{"compound": "TiTaWAl", "space_group": "P4mm, no. 99", "method": "PBEsol+DMFT", "largest paramagnetic-state d-shell local moment at long times [μB]": 0.051, "max. instantaneous d moment [μB]": 1.607, "quasiparticle mass renormalisation": 1.043}
{"compound": "Cu2ZnIn2S5", "space_group": "P1, no. 1", "system": "Hg-on-In substitution (site 1 of 2), 1 in 8", "method": "DFT-PBEsol", "substitution energy [eV]": 1.2}
{"compound": "Li3TeF", "space_group": "Pm-3m, no. 221", "method": "DFT-PBEsol", "polycrystalline longitudinal sound velocity [km s⁻¹]": 4.722, "polycrystalline transverse sound velocity [km s⁻¹]": 2.899, "elastic Debye temperature θD [K]": 391.0}
{"compound": "VTe2H", "space_group": "R3m, no. 160", "system": "two-dimensional crystal, 1 layer", "method": "r²SCAN+D3(BJ)", "ionization potential [eV]": 5.1}
{"compound": "PrCuSb2", "space_group": "P4/nmm", "system": "(100) surface, 4.3 Å film", "method": "DFT-PBEsol", "net magnetization [μB/atom]": 0.6}
{"compound": "HfZr3Cr2Mn6", "space_group": "R3m", "method": "DFT-PBEsol", "net magnetization [μB/atom]": 0.3}
{"compound": "Ca2Pd4CuAs3", "space_group": "P-4m2", "system": "neutral Pd vacancy (site 1 of 3), 30-atom cell", "method": "DFT-PBEsol", "near-Fermi-level density of states (DOS, window half-width ≈ 0.4 eV) [states/eV per atom]": 0.494}
{"compound": "FeIr3", "space_group": "Pm-3m, no. 221", "system": "Mo-on-Fe substitution, 25% Mo", "method": "DFT-HSE06", "near-Fermi-level density of states (DOS, window half-width ≈ 0.4 eV) [states/eV per atom]": 0.507, "near-EF spin polarization [%]": 13.73, "total magnetic moment per cell [μB]": 12.87, "highest spin moment of any atom [μB]": 3.698}
{"compound": "BaH4O2Br2", "space_group": "C2/c, no. 15", "system": "N-on-O substitution, 1 in 16", "method": "DFT-PBEsol", "total magnetic moment per cell [μB]": 1}
{"compound": "ScAsSe", "space_group": "Pnma", "system": "(001) surface, 9.0 Å film", "method": "DFT-HSE06", "average nearest-neighbor distance [Å]": 2.579, "film thickness (nucleus to nucleus) [Å]": 7.893, "shortest interatomic distance d_min [Å]": 2.509}
{"compound": "SrAuP(1 0 0) surface", "space_group": "Cmc2_1, no. 36", "system": "12.0 Å film", "method": "DFT-PBEsol", "average nearest-neighbor distance [Å]": 2.606, "film thickness (nucleus to nucleus) [Å]": 9.248, "shortest interatomic distance d_min [Å]": 2.390}
{"compound": "Ba2HgAsP", "space_group": "Cmc2_1, no. 36", "method": "MS1", "remark": "doubtful: it includes the strain energy of another functional's geometry", "mixing enthalpy with respect to Cmc21 Ba2HgAs2 and Cmc21 Ba2HgP2 [meV atom⁻¹]": -1.135}
{"compound": "Cd3ZnSn2O8", "space_group": "Imm2, no. 44", "system": "Ga-on-Sn substitution, 1 in 4", "method": "r²SCAN+D3(BJ)", "total magnetic moment per cell [μB]": 1, "highest spin moment of any atom [μB]": 0.175}
{"compound": "YCu3Al2", "space_group": "Cmcm, no. 63", "system": "neutral Al-on-Y antisite, 24-atom cell, from the pure elements", "method": "vdW-DF3-opt1", "remark": "doubtful: it includes the strain energy of another functional's geometry", "E_form [eV]": 2.0}
{"compound": "InGa4AlAs6", "space_group": "Pm, no. 6", "system": "neutral vacant In site, 48-atom cell", "method": "DFT-r2SCAN", "average outward relaxation of the first-neighbor shell around the defect [Å]": -0.323, "max. displacement of host atoms [Å]": 0.449}
{"compound": "dilithium oxide(1 0 1) surface", "space_group": "P4_2/mnm, no. 136", "system": "12.4 Å film", "method": "DFT (LDA)", "remark": "doubtful: it includes the strain energy of another functional's geometry", "surface energy σ [J m⁻²]": 1.0}
{"compound": "Ti3Cu4Ge2", "space_group": "P31m, no. 157", "method": "BEEF-vdW", "near-Fermi-level density of states (DOS, window half-width ≈ 0.4 eV) [states/eV per atom]": 0.563}
{"compound": "Ni2Al5(0 0 1) surface", "space_group": "C2/c, no. 15", "system": "9.9 Å film", "method": "DFT-PBEsol", "near-Fermi-level density of states (DOS, window half-width ≈ 0.2 eV) [states/eV per atom]": 0.392}
{"compound": "WPt5", "space_group": "R32, no. 155", "system": "neutral Pt-on-W antisite, 24-atom cell, Pt-rich", "method": "DFT-HSE06", "remark": "doubtful: it includes the strain energy of another functional's geometry", "E_form [eV]": -0.3}
{"compound": "MnAl", "space_group": "P4/mmm", "system": "(101) surface, 6.4 Å film", "method": "PBEsol+SOC", "net magnetization [μB/atom]": 1.3}
{"compound": "ZrSnS2Te2", "space_group": "P3m1, no. 156", "system": "Fe-on-Sn substitution (next to 6 Te), 1 in 8", "method": "r²SCAN+rVV10", "unit-cell parameter a [Å]": 3.806, "c-axis length [Å]": 25.75, "mean distance between the dopant and its 6 nearest neighbours [Å]": 2.679, "relative change in mean atomic volume [%]": -1.390}
{"compound": "MgZnO2", "space_group": "Pmma", "system": "(100) surface, 10.6 Å film", "method": "vdW-DF2", "ionization potential [eV]": 5.6}
{"compound": "Pb4SnSe4Te(0 1 0) surface", "space_group": "Cm, no. 8", "system": "4.3 Å film", "method": "DFT-HSE06", "average nearest-neighbor distance [Å]": 2.822, "film thickness (nucleus to nucleus) [Å]": 2.226, "shortest interatomic distance d_min [Å]": 2.726}
{"compound": "TiVAs", "space_group": "P4/nmm", "system": "(100) surface, 7.1 Å film", "method": "r²SCAN+D3(BJ)+SOC", "near-Fermi-level density of states (DOS, window half-width ≈ 0.2 eV) [states/eV per atom]": 0.686}
{"compound": "L12 Pt3In(3 1 1) surface", "system": "4.8 Å film", "method": "DFT-r2SCAN", "surface energy σ [J m⁻²]": 1.7}
{"compound": "RbK3Na2Li2Te4", "space_group": "Fmm2, no. 42", "method": "SCAN", "remark": "doubtful: it includes the strain energy of another functional's geometry", "ΔHf [eV/atom]": -1.2}
{"compound": "NaBiHf2O6", "space_group": "C2/m, no. 12", "system": "vanadium-on-Hf substitution, 1 in 6", "method": "DFT-PBEsol", "remark": "doubtful: differences from other cells or methods may come from unequal k-meshes, smearings or other settings", "highest spin moment of any atom [μB]": 0.714}
{"compound": "geikielite (MgTiO3)", "space_group": "R-3", "system": "Hf substituting for Ti, 25% Hf", "method": "DFT-HSE06", "calculated widest DOS gap near the Fermi level EF [eV]": 5.331, "calculated occupied-unoccupied gap [eV]": 5.331, "measured": "undoped MgTiO3 (geikielite, R-3): band gap 3.7 eV"}
{"compound": "Mg5HfAu6(1 0 0) surface", "space_group": "C2/m, no. 12", "system": "13.9 Å film", "method": "DFT-HSE06", "remark": "doubtful: it includes the strain energy of another functional's geometry", "surface energy σ [J m⁻²]": 0.8}
{"compound": "In6GaSb7", "space_group": "C2/m, no. 12", "system": "Zn-on-In substitution (site 1 of 3), 1 in 18", "method": "DFT-r2SCAN", "near-Fermi-level density of states (DOS, window half-width ≈ 0.4 eV) [states/eV per atom]": 0.545}
{"compound": "MgBe2S3", "space_group": "Cc, no. 9", "method": "DD-r²SCANH", "calculated widest DOS gap near the Fermi level EF [eV]": 4.764, "calculated occupied-unoccupied gap [eV]": 4.764}
{"compound": "TiPtAl", "space_group": "P6_3/mmc, no. 194", "system": "Cd-on-Al substitution, 1 in 12", "method": "BEEF-vdW", "near-Fermi-level density of states (DOS, window half-width ≈ 0.4 eV) [states/eV per atom]": 0.733}